{"formula": "Mg4RhSc5", "sg": "P4/mmm, #123", "case": "(110) facet, 9.2 Å film", "xc": "AM05", "computed electronic band gap [eV]": 0.00}
{"formula": "F8MgY2", "sg": "C2/m, #12", "xc": "HISS", "computed electronic band gap [eV]": 10.76}
{"formula": "AuLa2OP2", "sg": "C2/m, #12", "case": "(110) facet, 4.0 Å film", "xc": "HSEsol+SOC", "computed electronic band gap [eV]": 1.95}
{"formula": "HfNbCS", "sg": "P-6m2", "xc": "HISS", "computed electronic band gap [eV]": 0.00}
{"formula": "CaCo2SiP", "sg": "I4mm", "xc": "HSE06", "computed electronic band gap [eV]": 0.00}
{"formula": "Sr4Te3", "sg": "R-3m, #166", "xc": "N12-SX", "computed electronic band gap [eV]": 0.00}
{"formula": "CrPd4", "sg": "I4/m", "case": "(110) surface, 4.3 Å film", "xc": "HISS", "remark": "not the ground state", "computed electronic band gap [eV]": 0.00}
{"formula": "Ti6CuTe2", "case": "(10-10) film, about 12 Å thick (on the ordered crystal's own axes)", "xc": "PBEsol", "computed electronic band gap [eV]": 0.00}
{"formula": "AlCoTi2", "sg": "R3m, #160", "case": "(11-20) facet, 7.1 Å film", "xc": "r2SCAN", "remark": "doubtful", "computed electronic band gap [eV]": 0.00}
{"formula": "Sc3BiTe2", "sg": "Immm", "case": "(001) surface, 12.4 Å film", "xc": "HSE12s", "computed electronic band gap [eV]": 0.00}
{"formula": "HfZr3C2N2", "sg": "C2/m", "xc": "HSE06", "computed electronic band gap [eV]": 0.00}
{"formula": "F6NiSn2", "sg": "P-3, #147", "xc": "HSE03", "computed electronic band gap [eV]": 4.33}